DFT results

Task: estimate the DFT (PBE) result for a (100) slab of orthorhombic NiCoSi4 (space group Pmmn) (7.6 Å thick layer).
Answer: density of states within about 0.2 eV of the Fermi level 0.421 states/eV per atom

Task: estimate the DFT-LDA result for VSe2 (space group P-3m1) (remark: not the ground state).
Answer: density of states within about 0.2 eV of the Fermi level 0.796 states/eV per atom, mean Fermi velocity 3.074 10⁵ m/s and largest spin moment on one atom 0.000 μB